{"formula": "clean monoclinic ZrO2(-111) slab", "case": "O atom (bonded to C) of intact adsorbed CO, θ = 0.75 nm⁻²", "xc": "PBEsol ΔSCF on r2SCAN+rVV10 geometries", "remark": "its lab check passed, but had no case like this; less sure, as electrons probably drifted into a level that the hole pulls down", "E_B(O 1s) (adsorbate-free surface E_vac = 0, calibrated to one experimental line) [eV]": 540.49, "XPS chemical shift of O 1s from the substrate component [eV]": 5.15}
{"formula": "trimethylsilylated α-cristobalite SiO2(101) (2.4 OSiMe3/nm², 2.4 OH/nm²)", "case": "surface O atom (bonded to H and Si, and to Ti of the adsorbate; 3.3 Å below the adsorbate-free surface's top heavy atom) beside intact adsorbed TiF4, θ = 0.61 nm⁻²", "xc": "r2SCAN ΔSCF on r2SCAN+rVV10 geometries", "remark": "its lab check passed, but had no case like this; one of several forms of this termination", "E_B(O 1s) (adsorbate-free surface E_vac = 0, calibrated to one experimental line) [eV]": 538.88, "XPS chemical shift of O 1s from the substrate component [eV]": 1.61, "ΔBE_initial(O 1s) vs. substrate peak [eV]": 1.32, "core-hole screening contribution to the O 1s BE shift relative to the substrate signal [eV]": 0.29}
{"formula": "hydroxylated monoclinic HfO2(001), with 7.6 bridging OH per nm²", "case": "surface O atom (bonded to 2 Hf, and to N of the adsorbate; accepting an H bond from O; 0.2 Å below the adsorbate-free surface's top heavy atom) beside reacted NF3 (split into NO (with O from the slab, on O) and 3 × F (on Hf)), coverage 0.95 per nm²", "xc": "r2SCAN ΔSCF on r2SCAN+rVV10 geometries", "remark": "its lab check passed, but had no case like this; other products may be lower; less sure, as electrons probably drifted into a level that the hole pulls down", "E_B(O 1s) (adsorbate-free surface E_vac = 0, calibrated to one experimental line) [eV]": 536.74, "XPS chemical shift of O 1s from the substrate component [eV]": 1.43, "core-hole screening contribution to the O 1s BE shift relative to the substrate signal [eV]": 0.10}
{"formula": "bixbyite In2O3 exposing an adsorbate-free (111) plane", "case": "surface O atom (bonded to 2 In, and to Mo of the adsorbate; 0.3 Å above the adsorbate-free surface's top heavy atom) beside intact adsorbed MoF6, θ = 0.56 nm⁻²", "xc": "r2SCAN ΔSCF on r2SCAN+rVV10 geometries", "remark": "its lab check passed, but had no case like this; partly dissociated, with a bond stretched by over 18%; at best metastable, as a reacted form is lower; a bond of the surface opens", "E_B(O 1s) (adsorbate-free surface E_vac = 0, calibrated to one experimental line) [eV]": 536.23, "XPS chemical shift of O 1s from the substrate component [eV]": 1.29, "ΔBE_initial(O 1s) vs. substrate peak [eV]": 1.02, "core-hole screening contribution to the O 1s BE shift relative to the substrate signal [eV]": 0.27}
{"formula": "hydroxyl-terminated α-Al2O3(0001) at a bridging OH coverage of 15.3 nm⁻²", "case": "surface O atom (bonded to H and 2 Al, and to Fe of the adsorbate; donating 2 H bonds to O; 0.1 Å above the adsorbate-free surface's top heavy atom) beside the adsorbed product of the step Fe(CO)5 → Fe(CO)4* + CO, θ = 0.73 nm⁻²", "xc": "r2SCAN ΔSCF on r2SCAN+rVV10 geometries", "remark": "its lab check passed, but had no case like this; the product may have lower forms; less sure, as electrons probably drifted into a level that the hole pulls down", "E_B(O 1s) (adsorbate-free surface E_vac = 0, calibrated to one experimental line) [eV]": 535.89, "XPS chemical shift of O 1s from the substrate component [eV]": 1.65, "core-hole screening contribution to the O 1s BE shift relative to the substrate signal [eV]": 0.22}
{"formula": "clean (100) facet of the cubic polymorph of TaN (distorted structure)", "case": "O atom (bonded to C and Si, and to Ta of the surface) of intact adsorbed SiMe3(OMe), θ = 0.65 nm⁻²", "xc": "PBEsol ΔSCF on r2SCAN+rVV10 geometries", "remark": "its lab check passed, but had no case like this; the thin slab distorts; the surface is metastable, as it has a lower form; the slab is probably too thin, so it may be 0.4 eV off; at best metastable, as a reacted form is lower; the hole is probably overscreened in this small cell", "O 1s binding energy (referenced to the Fermi level, calibrated to one measured line) [eV]": 534.06}
{"formula": "Si0.5Ge0.5(100)-(2×1), with one Cl on each dimer atom", "case": "O atom (bonded to 2 Si of the surface; one of 2 alike) of reacted O2 (split into 2 × O (on Si)), coverage 0.82 per nm²", "xc": "PBEsol ΔSCF on r2SCAN+rVV10 geometries", "remark": "one random arrangement of the alloy; other products may be lower", "E_B(O 1s) (adsorbate-free surface E_vac = 0, calibrated to one experimental line) [eV]": 537.12}
{"formula": "clean Mo(110) surface", "case": "O atom (bonded to C and Ti) of intact adsorbed Ti(OiPr)4, θ = 0.65 nm⁻²", "xc": "RPBE ΔSCF on r2SCAN+rVV10 geometries", "remark": "its lab check passed, but had no case like this; the hole is probably overscreened in this small cell; a charge-transfer final state, so the main line may lie higher", "O 1s binding energy (referenced to the Fermi level, calibrated to one measured line) [eV]": 531.49}
{"formula": "Ru(0001), with a quarter layer of O in hcp hollows (2×2)", "case": "surface O atom (bonded to Ru, and to Si of the adsorbate; 0.8 Å above the adsorbate-free surface's top heavy atom) beside reacted SiH2(NHtBu)2 (split into C8H20N2Si (on O and Ru) and 2 × H (on Ru)), coverage 0.57 per nm²", "xc": "r2SCAN ΔSCF on r2SCAN+rVV10 geometries", "remark": "its lab check passed, but had no case like this; other products may be lower", "O 1s binding energy (referenced to the Fermi level, calibrated to one measured line) [eV]": 529.24}
{"formula": "clean Co(0001) surface", "case": "O atom (bonded to C, and to 2 Co of the surface) of intact adsorbed tricarbonyl(1,3-cyclohexadiene)ruthenium, θ = 1.19 nm⁻²", "xc": "RPBE ΔSCF on r2SCAN+rVV10 geometries", "remark": "its lab check passed, but had no case like this", "O 1s binding energy (referenced to the Fermi level, calibrated to one measured line) [eV]": 531.48}
{"formula": "bixbyite Y2O3 exposing an adsorbate-free (111) plane", "case": "surface O atom (bonded to H and 3 Y; 0.2 Å above the adsorbate-free surface's top heavy atom) beside reacted EtSH (split into C2H5S (on Y) and H (on O)), θ = 0.52 nm⁻²", "xc": "r2SCAN ΔSCF on r2SCAN+rVV10 geometries", "remark": "its lab check passed, but had no case like this; other products may be lower", "E_B(O 1s) (adsorbate-free surface E_vac = 0, calibrated to one experimental line) [eV]": 536.43, "XPS chemical shift of O 1s from the substrate component [eV]": 2.62, "ΔBE_initial(O 1s) vs. substrate peak [eV]": 1.27, "core-hole screening contribution to the O 1s BE shift relative to the substrate signal [eV]": 1.35}
{"formula": "pristine Cu2O (111) facet", "case": "surface O atom (bonded to H and 3 Cu; 0.3 Å below the adsorbate-free surface's top heavy atom) beside reacted hexafluoroacetylacetone (enol) (split into C5HF6O2 (on Cu) and H (on O)), θ = 0.81 nm⁻²", "xc": "r2SCAN ΔSCF on r2SCAN+rVV10 geometries", "remark": "its lab check passed, but had no case like this; another termination may be more stable; the surface is metastable, as it has a lower form; includes a rearrangement of the slab; other products may be lower", "E_B(O 1s) (adsorbate-free surface E_vac = 0, calibrated to one experimental line) [eV]": 537.84, "XPS chemical shift of O 1s from the substrate component [eV]": 2.10, "ΔBE_initial(O 1s) vs. substrate peak [eV]": 0.96, "core-hole screening contribution to the O 1s BE shift relative to the substrate signal [eV]": 1.14}
{"formula": "clean Cu(111) surface", "case": "O atom (bonded to C and Ge, and to Cu of the surface; O-C 1.42 Å, O-Ge 2.03 Å, O-surface Cu 1.99 Å; one of 2 alike) of intact adsorbed Ge(OMe)4, θ = 1.14 nm⁻²", "xc": "r2SCAN ΔSCF on r2SCAN+rVV10 geometries", "remark": "its lab check passed, but had no case like this; at best metastable, as a reacted form is lower", "O 1s binding energy (referenced to the Fermi level, calibrated to one measured line) [eV]": 530.34}
{"formula": "(2×1)-reconstructed Ge(100) surface with each dimer atom capped by one H", "case": "O atom (in HO3Ru; bonded to Ru, and to Ge of the surface) of reacted RuO4 (split into GeHO3Ru (with GeH from the slab, on Ge) and O (on Ge)), θ = 0.78 nm⁻²", "xc": "PBEsol ΔSCF on r2SCAN+rVV10 geometries", "remark": "its lab check passed, but had no case like this; other products may be lower; less sure, as electrons probably drifted into a level that the hole pulls down", "E_B(O 1s) (adsorbate-free surface E_vac = 0, calibrated to one experimental line) [eV]": 534.12}
{"formula": "monoclinic HfO2(010) between W(110) electrodes with 5.6 more O per nm²", "case": "O atom (bonded to 3 Hf at 2.02 to 2.12 Å; 2.2 Å from the defect's centre; 3.8 Å into the monoclinic HfO2(010) from the electrode's outer plane) at an O vacancy (1.9 Å into the monoclinic HfO2(010) from the electrode's outer plane) in a stack", "xc": "r2SCAN ΔSCF", "remark": "atoms' shifts narrowly missed their lab check; one small model of the interface; the oxide's binding energies are probably too high", "O 1s BE (vs. E_F, calibrated to one measured line) [eV]": 530.69}
{"formula": "hydroxylated hexagonal La2O3(0001), with 10.0 OH per nm²", "case": "surface O atom (bonded to H and 2 La; 0.2 Å above the adsorbate-free surface's top heavy atom) beside reacted F2 (split into 2 × F (on La)), coverage 0.83 per nm²", "xc": "PBEsol ΔSCF on r2SCAN+rVV10 geometries", "remark": "its lab check passed, but had no case like this; one of several forms of this termination; the surface is metastable, as it has a lower form; other products may be lower; a little less sure, as it converged slowly", "E_B(O 1s) (adsorbate-free surface E_vac = 0, calibrated to one experimental line) [eV]": 534.31}